## Ge7Te8 (space group Fm-3m, no. 225)
r²SCAN+rVV10 results
compression modulus: 51 GPa

## Zr2BeB3 (space group P6/mmm, no. 191)
r2SCAN meta-GGA results
compression modulus: 206 GPa

## Sb4TeSe5 (space group R3m, no. 160)
r²SCAN+rVV10 results
compression modulus: 34 GPa

## Co2As (space group Amm2)
r2SCAN meta-GGA results
compression modulus: 171 GPa